Simulation summary

α-cristobalite SiO2(101) with 4.9 single silanols per nm², band of the Si-O stretch of OH bonded to Si (mixed with the bend of OH bonded to Si; motion of the slab's own bonds; 5 modes per cell) at the reacting site after the step Hf-O-H* + AlMe3 → Hf-O-AlMe2* + CH4 (earlier: HfCl4 binds at O-H and loses Cl as HCl, then H2O replaces the grafted group's Cl with OH, releasing HCl (three times)), 1.6 nm² cell; r²SCAN+rVV10 (remark: such values missed their lab check in r2SCAN+rVV10; the product may have lower forms); harmonic wavenumber of the band's lowest mode 927 cm-1; harmonic wavenumber of the band's highest mode 1000 cm-1; harmonic wavenumber (as seen by a field normal to the surface) 947 cm-1; harmonic wavenumber (as seen by a field parallel to the surface) 941 cm-1
p(2×2)-O on Ru(0001) at a quarter monolayer in hcp hollows, band of the bend of CH bonded to two C and Ru (the 6th highest in wavenumber of 7 such; 4 modes per cell) at the reacting site after the step RuCp2 → Ru(C5H5)* + C5H5*, computational cell 1.0 nm² in area; r²SCAN+rVV10 (remark: such values missed their lab check in r2SCAN+rVV10; the product may have lower forms); harmonic wavenumber of the band's lowest mode 887 cm-1; harmonic wavenumber of the band's highest mode 903 cm-1
AlN(10-10), with one OH on each top Al and one H on each top N, band of the bend of OH bonded to Al (mixed with the Al-O stretch of OH bonded to Al; 4 modes per cell) at the reacting site before the step O-H* + HfCl4 → O-HfCl3* + HCl, 0.9 nm² cell; r²SCAN+rVV10; harmonic wavenumber of the band's lowest mode 796 cm-1; harmonic wavenumber of the band's highest mode 843 cm-1; harmonic wavenumber (as seen by a field normal to the surface) 822 cm-1; harmonic wavenumber (as seen by a field parallel to the surface) 835 cm-1